TaMnSr2O6 (No. 14) by r2SCAN+U -> mean onsite force constant of the strontium atoms 101 N/m, mean onsite force constant of the manganese atoms 316 N/m, mean onsite force constant of the tantalum atoms 500 N/m, mean onsite force constant of the oxygen atoms 190 N/m
Nb3KO8 (No. 63) by r²SCAN -> mean onsite force constant of the potassium atoms 32 N/m, mean onsite force constant of the niobium atoms 578 N/m, mean onsite force constant of the oxygen atoms 234 N/m
Al2Zn3SeS5 (No. 146) by r²SCAN -> mean onsite force constant of the zinc atoms 108 N/m, mean onsite force constant of the aluminum atoms 200 N/m, mean onsite force constant of the selenium atoms 151 N/m, mean onsite force constant of the sulfur atoms 155 N/m
Sc9In3N2 (P-3m1) by r²SCAN -> mean onsite force constant of the scandium atoms 112 N/m, mean onsite force constant of the indium atoms 95 N/m, mean onsite force constant of the nitrogen atoms 149 N/m